Computed values

1. HfMoN2 (space group P-6m2): DFT-PBE density of states within about 0.2 eV of the Fermi energy 0.428 states/eV per atom, average band velocity magnitude at E<sub>F</sub> 4.475 10⁵ m/s
2. TiTaGe2 (space group Pmm2), +3.6% biaxial strain in the (001) plane: DFT-PBEsol density of states within about 0.2 eV of the Fermi energy 0.502 states/eV per atom, average band velocity magnitude at E<sub>F</sub> 5.667 10⁵ m/s, strain energy per atom 28.89 meV per atom, avg. in-plane stress (+ = tension) 7.915 GPa